Q: What does DFT (r2SCAN) give for rhombohedral Sr₂Mg₁₆In (R3m)?
A: The average Bader volume of Sr is 23.6 Å³, the average Bader volume of Mg is 17.9 Å³ and the average Bader volume of In is 47.4 Å³.

Q: What does DFT (r2SCAN) give for triclinic Sr₂Ru₇O₁₈ (P1̄)?
A: The magnetic moment per atom is 0.00 μB per atom.

Q: What does r²SCAN+rVV10 give for orthorhombic C₁₄H₁₀CdN₆Zn (Cccm)?
A: The number of electrons in occupied 4d states per Cd atom is 10, the occupied Cd 4d band centre relative to the VBM is -5.64 eV, the number of electrons in occupied 3d states per Zn atom is 9.9, the occupied Zn 3d band centre relative to the VBM is -5.12 eV, the number of electrons in occupied 2p states per C atom is 2.8 and the occupied C 2p band centre relative to the VBM is -3.69 eV.

Task: estimate the DFT (r2SCAN) result for monoclinic NaOs(PO₄)₂ (C2/m).
Answer: electron DOS effective mass 12 m0, effective density of states in the conduction band at room temperature 1.1e+21 cm⁻³, energy separation to the next conduction band of the same spin 0.17 eV, hole effective mass mh* 3.0 m0, m*_DOS,h 4.7 m0 and effective density of states for holes at room temperature 2.5e+20 cm⁻³

Q: What does DFT (r2SCAN) give for orthorhombic CuPdRhSe₄ (Imma)?
A: The optical dielectric constant (real part, 633 nm) is 8.3 and the ε2 at 633 nm is 16.

Q: What does DFT (r2SCAN) give for Zr5Al2C3 (R-3m)?
A: The number of electrons in occupied 4d states per Zr atom is 2.9, the EF-referenced center of mass of the occupied Zr 4d partial DOS is -2.47 eV, the number of electrons in occupied 3p states per Al atom is 2.2, the EF-referenced center of mass of the occupied Al 3p partial DOS is -1.85 eV, the number of electrons in occupied 2p states per C atom is 3.3 and the EF-referenced center of mass of the occupied C 2p partial DOS is -2.96 eV.

Q: What does DFT (r2SCAN) give for monoclinic Sr₂Ir₂Ga₂B (C2/m)?
A: The optical dielectric constant (real part, 633 nm) is 2.8 and the ε2 at 633 nm is 12.

Q: What does r²SCAN+U+rVV10 give for triclinic RbBe₂MnCl₈ (P1̄)?
A: The average electron effective mass is 2.00 m0.